## Li4Rh6PtGe6 (Im-3m)
DFT (r2SCAN) results
cell volume per atom: 15 A^3/atom

## CaYSi₂ (Amm2)
DFT (r2SCAN) results
cell volume per atom: 22 A^3/atom